Calculated properties

## (120) AgTeO5N surface (No. 60), top layer a half-occupied layer of Ag2O4, then O, O, Te, O, N, N, O, Te, O, O, Ag2O4 and O, from the bulk band edges
HSE06 results
electron affinity (EA): 3.36 eV

## 2H-AuAlO2 (P63/mmc), (10-10) surface, ending in AuO2 over 2 Al, from the bulk band edges
HSE06 results
electron affinity (EA): 3.75 eV

## (001) BaRe2O8·H2O surface (No. 2), top layer a half-occupied layer of H, then a half-occupied layer of O, a half-occupied layer of H and 2 O, from the bulk band edges
HSE06 results
electron affinity (EA): 2.99 eV

## (001) Be2Ge2AsP3 surface (No. 5), top layer a half-occupied layer of As, then Be, from the bulk band edges
r2SCAN results
electron affinity (EA): 3.80 eV

## (111) PbSr2O4 surface (No. 55), top layer 2 O, then Sr, from the bulk band edges
HSE06 results
electron affinity (EA): 2.73 eV

## (001) alpha-FeP4 surface, top layer 2 P, then Fe, from the bulk band edges
HSE06 results
electron affinity (EA): 3.66 eV

## (101) Cu2BaO3 surface (No. 65), top layer Cu2BaO3, then Cu2BaO3, from the bulk band edges
HSE06 results
electron affinity (EA): 1.56 eV

## Ca10V3O12(PO4)3F2 (P-6), (10-11) surface, ending in O over half a plane of Ca, O, O and CaVO, from the bulk band edges
HSE06 results
electron affinity (EA): 1.98 eV

## (100) SrXe3F18P2 surface (No. 12), top layer 2 F (out of 3 F), then 2 Xe and F, from the bulk band edges
HSE06 results
electron affinity (EA): 4.89 eV

## CaMgGe2O6 (C2/c), (110) surface, ending in O over Mg, from the bulk band edges
HSE06 results
electron affinity (EA): 3.29 eV

## (112) PdSrF4 surface (No. 140), top layer F, then 2 F, from the bulk band edges
HSE06 results
electron affinity (EA): 4.43 eV

## (10-10) Al3Sr3Ge2SbO14 surface (No. 150), top layer O, then Sr, from the bulk band edges
HSE06 results
electron affinity (EA): 2.85 eV

## BiCuPdS3 (P212121), (001) surface, ending in Cu over 2 S, from the bulk band edges
HSE06 results
electron affinity (EA): 4.39 eV

## Mo2SeS3 (P-6m2), (0001) surface, ending in S over Mo, S, S, Mo, S and Se, from the bulk band edges
r²SCAN+rVV10 results
electron affinity (EA): 4.58 eV

## (0001) HgAs2 surface (No. 164), top layer Hg, then As, from the bulk band edges
r²SCAN+rVV10 results
electron affinity (EA): 4.48 eV

## Ge2SeS (Pmc21), (012) surface, ending in Se over S and Ge, from the bulk band edges
r²SCAN+rVV10 results
electron affinity (EA): 4.05 eV